Simulation summary

formula, system, theory, remark, result
bare (100)-oriented germanium surface with asymmetric dimers in a primitive (2×2) pattern, "C atom (bonded to 2 H, C and Ga; C-C 1.53 Å, C-Ga 1.98 Å; one of 2 alike) of intact adsorbed GaEt3, surface coverage 0.78 nm⁻²", r2SCAN+rVV10, "at best metastable, as a reacted form is lower", shortest bond length C-H 1.09 Å; longest bond length C-H 1.10 Å; height above the adsorbate-free surface's top heavy atom 3.5 Å
uncovered (0001) face of ruthenium, "C atom (bonded to 2 H, N and C; one of 2 alike) of intact adsorbed HNEt2, surface coverage 0.99 nm⁻²", r2SCAN+rVV10, -, shortest bond length C-H 1.09 Å; longest bond length C-H 1.10 Å; bond length C-N 1.48 Å; bond length C-C 1.52 Å; height above the adsorbate-free surface's top heavy atom 2.9 Å
"SiO2(101) (α-cristobalite, 4.9 NH2 nm⁻²)", "C atom (in C6H18N3Sn; bonded to 3 H and N; one of 6 alike) of the adsorbed product of the step N-H* + Sn(NMe2)4 → N-Sn(NMe2)3* + HNMe2, surface coverage 0.61 nm⁻²", r2SCAN+rVV10, "one of several forms of this termination; the surface is metastable, as it has a lower form; the product may have lower forms", shortest bond length C-H 1.09 Å; longest bond length C-H 1.11 Å; bond length C-N 1.45 Å; height above the adsorbate-free surface's top heavy atom 3.6 Å